First-principles data

Y2Ga2AlN5 (Cm) by PET-OMAD-S (machine-learned potential) → ω$_{max}$(Γ) of the simulation cell 700.6 cm-1